DFT results

1. SiHF* → SiH* + F* on Co/Si-terminated CoSi2(110): r2SCAN+rVV10//rev-vdW-DF2 (remark: not checked against measurements) reaction energy (each species adsorbed separately) -0.39 eV
2. H atom transfer from adsorbed CH3CCHCCH2 to the Al-terminated Ni2Al3(10-11) surface, leaving CH3CCHCCH*: RPBE//rev-vdW-DF2 (remark: not checked against measurements) reaction energy (each species adsorbed separately) -0.01 eV